DFT results

DD-RSH-CAM run on 2H-WSe₂, substitutional lanthanum impurity at the tungsten site (LaW) finished: distance from the La atom to its nearest neighbour, Se (charge 0) = 2.80 Å, displacement of the La atom from the lattice site (charge 0) = 0.02 Å, distance from the La atom to its nearest neighbour, Se (charge -1) = 2.80 Å, displacement of the La atom from the lattice site (charge -1) = 0.01 Å, distance from the La atom to its nearest neighbour, Se (charge -2) = 2.78 Å, displacement of the La atom from the lattice site (charge -2) = 0.00 Å